ordered In₀.₅Ga₀.₅S (R3m), neutral S vacancy (V_{S}) (next to 3 Ga), supercell size: 28 atoms; HSE06@PBE; calculated widest gap near the Fermi level 1.309 eV; calculated gap between filled and empty levels 1.309 eV
ordered Ta₀.₇₅Nb₀.₂₅S₂ (P3̄m1); r²SCAN+SOC (remark: doubtful: it includes the strain energy of another functional's geometry); energy of formation -1.20 eV per atom
Ga3Al3As3SbP2 (P31m); DFT-r2SCAN; mean electron mass 0.27 electron masses
PtNiGeSi(100) (Pmn2₁), thickness t = 5.3 Å; DFT-r2SCAN (remark: doubtful: it includes the strain energy of another functional's geometry); surface energy 1.59 J/m²